First-principles data

- MnCoPrSi<sub>2</sub> (#119): SevenNet-0 (machine-learned potential) ΔE<sub>f</sub> -0.7 eV/atom